We ran DFT-r2SCAN on Cu2 Hf1 S4 Zn1 (space group #121) and found that its computed VBM–CBM gap is 1.47 eV.